- YSc<sub>3</sub>Zn<sub>4</sub> in P4/mmm, no. 123: DFT-r2SCAN permittivity at 633 nm (ε1) 0.88, permittivity at 633 nm (ε2) 18
- Ra<sub>6</sub>PuO<sub>8</sub> in Fm-3m, no. 225: r2SCAN+U volume 23.5 Å³ per atom
- Mg2Sn2Bi in P21/m: r2SCAN+rVV10 wavelength (dip in reflectance) 420 nm, reflectance (dip in reflectance) 52 %
- BaCo2Si2 in I4/mmm: DFT-r2SCAN mean Bader charge (Ba) 1.24 e, mean Bader charge (Co) -0.59 e, mean Bader charge (Si) -0.02 e
- Y6CuBi2 in P-62m: r2SCAN+rVV10 field gradient Vzz (Cu) 2.77 ×10²¹ V/m², field gradient's asymmetry (Cu) 0.00, quadrupole coupling size (Cu) 14.7 MHz, highest NQR line (Cu) 7.36 MHz, field gradient Vzz (Bi) -6.09 ×10²¹ V/m², field gradient's asymmetry (Bi) 0.00
- Na<sub>2</sub>LaPuSe<sub>4</sub> in P2/m, no. 10: DFT-HSE06 calculated least direct gap 2.48 eV
- TaVAl<sub>2</sub> in P4/mmm, no. 123: DFT-r2SCAN electrons per atom (filled shells, Ta 5d) 4.3, band centre from the Fermi level (filled shells, Ta 5d) -2.40 eV, electrons per atom (filled shells, V 3d) 3.9, band centre from the Fermi level (filled shells, V 3d) -1.68 eV, electrons per atom (filled shells, Al 3p) 2.3, band centre from the Fermi level (filled shells, Al 3p) -3.70 eV
- Sc<sub>2</sub>NiZn<sub>3</sub> in R-3m, no. 166: DFT-r2SCAN volume 15.7 Å³ per atom
- Fr<sub>2</sub>CrI<sub>4</sub> in I4/mmm, no. 139: r2SCAN+U+rVV10 states at Fermi level with spin-orbit coupling 0.11 per eV per atom
- TaVGeC in P6<sub>3</sub>mc, no. 186: DFT-r2SCAN absorption of a small sphere in water (400 to 700 nm) 13 μm²/μm³, absorption of a small sphere in water (700 to 1350 nm) 4.9 μm²/μm³
- CaMg2Ge2 in P4/nmm: DFT-r2SCAN states at the Fermi level per eV per atom of its element (Ca 3d) 0.14, states at the Fermi level per eV per atom of its element (Ge 4s) 0.028, states at the Fermi level per eV per atom of its element (Ge 4p) 0.49
- Rh<sub>7</sub>Pt<sub>4</sub>Ga in P-1, no. 2: DFT-r2SCAN states at the Fermi level per eV per atom of its element (Rh 4d) 1.49, states at the Fermi level per eV per atom of its element (Pt 5d) 0.89, states at the Fermi level per eV per atom of its element (Ga 4s) 0.047, states at the Fermi level per eV per atom of its element (Ga 4p) 0.12
- Na2DyYS4 in P2/m: DFT-r2SCAN nearest neighbours (Dy–S) 2.74 Å, nearest neighbours (Y–S) 2.75 Å, nearest neighbours (Na–S) 2.91 Å
- UCu<sub>4</sub>Au in F-43m, no. 216: DFT-r2SCAN states at the Fermi level per eV per atom of its element (U 6d) 0.41, states at the Fermi level per eV per atom of its element (U 5f) 2.04, states at the Fermi level per eV per atom of its element (Cu 3d) 0.10, states at the Fermi level per eV per atom of its element (Au 5d) 0.044
- MnInF3 in P-1: r2SCAN+U+rVV10 volume 16.1 Å³ per atom
- Pd<sub>2</sub>Au<sub>5</sub>In in Pbam, no. 55: DFT-r2SCAN field gradient Vzz (Pd) -3.44 ×10²¹ V/m², field gradient's asymmetry (Pd) 0.07, quadrupole coupling size (Pd) 54.8 MHz, highest NQR line (Pd) 16.4 MHz, field gradient Vzz (In) 6.53 ×10²¹ V/m², field gradient's asymmetry (In) 0.12
- LaNi<sub>2</sub>PtB in Imma, no. 74: DFT-r2SCAN reflectance (450 nm) 49 %, reflectance (550 nm) 55 %, reflectance (633 nm) 56 %, reflectance (650 nm) 56 %
- NaAc<sub>2</sub>MnO<sub>6</sub> in P2<sub>1</sub>/c, no. 14: r2SCAN+U calculated band gap with spin-orbit coupling 0.00 eV
- CaGaSn in P3m1: DFT-r2SCAN quadrupole coupling size (Ga) 15.7 MHz, highest NQR line (Ga) 7.86 MHz, field gradient Vzz (Sn) 0.82 ×10²¹ V/m², field gradient's asymmetry (Sn) 0.00
- RbKZnSn in P2<sub>1</sub>/m, no. 11: DFT-HSE06 calculated band gap 0.70 eV
- Sc<sub>2</sub>HfRh<sub>5</sub>Si<sub>2</sub> in P4/mbm, no. 127: DFT-r2SCAN states at the Fermi level per eV per atom of its element (Sc 3d) 0.37, states at the Fermi level per eV per atom of its element (Hf 5d) 0.28, states at the Fermi level per eV per atom of its element (Rh 4d) 0.25, states at the Fermi level per eV per atom of its element (Si 3p) 0.21
- La3Ni4Ga4 in I-43m: DFT-r2SCAN unscreened plasma energy of free electrons 2.43 eV, lowest plasmon 13.27 eV, plasmonic quality −ε1/ε2 at 633 nm 0.01, sunlight absorbed by an opaque piece 44 %, daylight through a 10 nm film 22 %, mean interband ε2 from 800 to 2500 nm 34
- InHCl in I4/mmm, no. 139: r2SCAN+rVV10 shifted to the HSE06 gap refractive index at long wavelengths 2.07, electronic permittivity 4.30, refractive index at 589 nm 2.20, birefringence at long wavelengths 0.026, birefringence at 589 nm 0.046, Abbe number 12
- TaMoO<sub>5</sub> in C2/c, no. 15: r2SCAN+U effective density of valence states at 300 K 7.8e+19 per cm³, distance to the next valence band of its spin 0.50 eV, distance to the valence top of the other spin 0.60 eV
- Na<sub>3</sub>Li<sub>4</sub>Sn<sub>2</sub> in P-3m1, no. 164: DFT-r2SCAN states at Fermi level with spin-orbit coupling 0.27 per eV per atom
- CaLaN in P3m1, no. 156: r2SCAN+rVV10 absorption of a small sphere in water (400 to 700 nm) 21 μm²/μm³, absorption of a small sphere in water (700 to 1350 nm) 12 μm²/μm³
- ZrPt<sub>2</sub>Zn in Fm-3m, no. 225: DFT-r2SCAN unscreened plasma energy of free electrons 6.20 eV, lowest plasmon 13.34 eV, plasmonic quality −ε1/ε2 at 633 nm 0.76, sunlight absorbed by an opaque piece 35 %, daylight through a 10 nm film 53 %, mean interband ε2 from 800 to 2500 nm 40
- Ba<sub>2</sub>PdAuIn<sub>4</sub> in Amm2, no. 38: DFT-r2SCAN elastic constant (C44) 16.6 GPa, elastic constant (C55) 14.2 GPa, elastic constant (C66) 37.6 GPa
- Pa<sub>3</sub>UN<sub>7</sub> in Cmcm, no. 63: r2SCAN shifted to the HSE06 gap refractive index at long wavelengths 3.03, electronic permittivity 9.18, refractive index at 589 nm 3.31, birefringence at long wavelengths 0.014, birefringence at 589 nm 0.018, onset of direct absorption at 1 per μm 2.73 eV
- CaNiVO(PO<sub>4</sub>)<sub>2</sub> in Pnma, no. 62: r2SCAN+U electrons per atom (filled shells, Ni 3d) 8.2, band centre from the valence band top (filled shells, Ni 3d) -3.11 eV, electrons per atom (filled shells, V 3d) 2.9, band centre from the valence band top (filled shells, V 3d) -3.33 eV, electrons per atom (filled shells, P 3p) 1.0, band centre from the valence band top (filled shells, P 3p) -6.12 eV
- Co13Ga3 in Amm2: DFT-r2SCAN plasma frequency 4.19 eV, rms Fermi velocity 4.13 ×10⁵ m/s, resistivity times mean free path 15.5 ×10⁻¹⁶ Ω m², lowest plasma frequency 3.88 eV, highest plasma frequency 4.35 eV, resistivity times mean free path along best axis 13.3 ×10⁻¹⁶ Ω m²
- YPtSi in P-6m2, no. 187: DFT-r2SCAN absorption of a small sphere in water (400 to 700 nm) 32 μm²/μm³, absorption of a small sphere in water (700 to 1350 nm) 6.8 μm²/μm³